First-principles data

Ca3MgO [Pm-3m, No. 221] was studied in PBEsol, where its incompressibility equals 44 GPa.
Within r2SCAN, CdSc2CSn [P4/mmm, No. 123] is found to have an incompressibility of 98 GPa.
Within PBEsol, Ba2SnBi5 [I4mm, No. 107] (lattice fixed to that of Ba2AlBi5) is found to have an incompressibility of 39 GPa.
PtPd3Ge4 [Pm, No. 6] was studied in PET-MAD-S 1.6 (machine-learned potential), where its incompressibility equals 123 GPa.
Within SevenNet-0 (machine-learned potential), Zr2BiN [P63/mmc] (remark: doubtful: it relaxed to a cell whose proportions differ from the given one's by over 8%) is found to have an incompressibility of 128 GPa.
Within PET-MAD-S 1.6+D3(BJ) (machine-learned potential), Al4SeS3 [Cm] is found to have an incompressibility of 35 GPa.
Cd2Hg5S7 [R3m] was studied in PET-OMat-S (machine-learned potential), where its incompressibility equals 50 GPa.
Within MACE-MPA-0 (machine-learned potential), Sn2TiO4 [P42/mbc, No. 135] (remark: doubtful: the cell is unstable against strain in DFT) is found to have an incompressibility of 59 GPa.